Simulation summary

Sc4Sb3Se in Pm-3m by PET-OMAD-S (machine-learned potential) (remark: without LO-TO splitting) -> ω_max(Γ) 241 1/cm
Ca2MgO3 in P-3m1 by r²SCAN+D4 -> static relative permittivity 13.5
ordered In0.5Ga0.5P0.25Sb0.75 in P3m1, +1.6% uniaxial strain along [0001] by r²SCAN+rVV10 -> atomic volume 29.6 Å^3/atom
Ti4RuCu in P4/mmm by HSE03 -> calculated band gap Eg 0.00 eV
SnSi8C in R3m by GFN1-xTB (tight binding) -> atomic volume 20.5 Å^3/atom
Pt8NiPd in P4/m, +1.6% biaxial strain in the (001) plane by DFT (r2SCAN) -> a-axis length 6.270 Å, c-axis length 3.819 Å, density 19.09 g/cm³, average nearest-neighbor distance 2.723 Å, shortest bond length from Pt to its first coordination sphere 2.714 Å, maximum distance from Pt to its first-shell neighbors 2.865 Å
LaCo2B2 in I4/mmm by hybrid DFT (HSE06) -> density of states within about 0.2 eV of the Fermi energy 0.276 states/eV per atom
SrZn3Al in I4mm by hybrid DFT (HSE06) -> lowest q = 0 optical phonon frequency ν_opt (minus sign if imaginary) 71.01 1/cm